At the r2SCAN level, PdRhY2 (space group No. 225) shows a volume of 20.6 Å³/atom.
At the r2SCAN level, Co2GeS4 (space group No. 227) shows a volume of 16.4 Å³/atom.